Computed values

With r²SCAN, we obtain for VBO4 (P2/c) a lowest optical vibration of 56 cm⁻¹ and a width of negative permittivity between 770 and 1250 cm⁻¹ of 195 cm⁻¹.

With linear response in r2SCAN, we obtain for Pd3Te4 (Fd-3m) an electron-phonon coupling λ of 0.45.

With r²SCAN, we obtain for the (10-14) BeHfO3 surface (R-3c) a surface energy of 1.3 J/m2.

Calculations on Lu2Cu6ScIn3O12 (P-31m) with r2SCAN+U yield a shear modulus of 40 GPa and a Young's modulus of 109 GPa.

Calculations on Cu2Pt3O8 (C2/m) with r2SCAN+U with the gap of HSE06, with independent particles yield a film's extinction coefficient k at 248 nm of 0.91 and a film's refractive index n at 248 nm of 2.86.

Calculations on δ-Ga2O3 (temperature: 300, bands: hse06, carriers: electrons, doping: 19) with strained cells' levels (r2SCAN, without spin-orbit coupling) yield an electrons' deformation potential of 8.5 eV.

Calculations on BiNbOF6 (Aem2) with r2SCANh yield a computed band gap of 4.6 eV.

With r2SCAN, without spin-orbit coupling, over all directions, we obtain for Ca2Ga3Si3O12F (P21/m) a mean electron effective mass of 0.46 m_e.

With r²SCAN, we obtain for the (100) PdVB5P6O26 surface (P2) (remark: may be polar) a surface energy of 1.0 J/m2.

Calculations on Sr2ThSi2O8 (R-3m) with HSE06 yield a computed least direct gap of 6.37 eV.

With r²SCAN, we obtain for the (010) surface of NaScTi15O32 (Pmm2) (remark: perhaps lowered by a distortion) a surface energy of 0.4 J/m2.

Calculations on Hg3Re8Se16 (P-1) with r2SCAN+rVV10 yield a volume of 23 Å³/atom.

With r²SCAN, we obtain for VW4Mo4 (Fmmm) a density of 13.94 g/cm³, an energy above competing phases of 7 meV/atom, a cohesive energy of 6.61 eV/atom and a states at Fermi level of 0.39 per eV per atom.

With HSEsol, we obtain for VO (P63/mmc) a computed least direct gap of 3.38 eV, a density of 5.87 g/cm³ and an energy above competing phases of 20 meV/atom. As measured, VO (Fm-3m) has a density of 5.92 g/cm³ (crystal contains vacancies, below X-ray density, mass and volume).

With r²SCAN, we obtain for CaGa2Al2As4 (P-3m1) a volume of 23 Å³/atom.

Calculations on the (511) surface of CuS2 (Pa-3) with r²SCAN yield a surface energy of 0.4 J/m2.